* Ba3TeO6 (Fm-3m): hybrid DFT (HSE06) calculated direct gap E$_{g}$^dir 5.35 eV
* AlBe$_{2}$CuSe$_{4}$ (P222$_{1}$, no. 17): hybrid DFT (HSE06) calculated direct gap E$_{g}$^dir 2.79 eV, theoretical density 4.54 g cm⁻³, decomposition energy (negative if stable) 32 meV atom⁻¹
* BePO$_{2}$N (Cc, no. 9): hybrid DFT (HSE06) calculated direct gap E$_{g}$^dir 8.13 eV, theoretical density 2.80 g cm⁻³, decomposition energy (negative if stable) -31 meV atom⁻¹
* GaY$_{2}$LaO$_{6}$ (Cmc2$_{1}$, no. 36): hybrid DFT (HSE06) calculated direct gap E$_{g}$^dir 5.64 eV